Computed values

- GaN, Al–vacancy complex (Al_Ga–Vac_Ga), charge 0, spin 3/2, about Cs symmetry, nucleus: Ga with 4 N at 1.91 to 1.96 Å, 3.83 Å from the atom with the most spin, mean of 2 alike: PBEsol on HSE06 geometries (remark: the isotropic part lacks core polarization) isotropic ⁶⁹Ga hyperfine coupling a -26.1 MHz, axial ⁶⁹Ga hyperfine coupling b (A∥ = a + 2b) 0.15 MHz